{"compound": "SnY₆GeC₂", "space_group": "Fm3̄m", "method": "MACE-MPA-0 (machine-learned potential)", "E_f [eV per atom]": -0.63}
{"compound": "Zn₂AuTi", "space_group": "P4/mmm", "method": "r2SCAN+rVV10", "electronic density of states near the Fermi level (within about 0.2 eV) [states/eV per atom]": 0.870, "average vF [10⁵ m/s]": 3.815}
{"compound": "PtVHf₂", "space_group": "P4/mmm", "method": "hybrid DFT (HSE06)", "E_f [eV per atom]": -0.54}
{"compound": "AgCoTe₄", "space_group": "P2/m", "system": "under 1.5 GPa", "method": "PBEsol+DMFT", "long-time d-shell moment in the paramagnet (maximum over sites) [μ_B]": 0.105, "maximum instantaneous local moment of a d shell [μ_B]": 1.345, "m*/m_band": 1.108}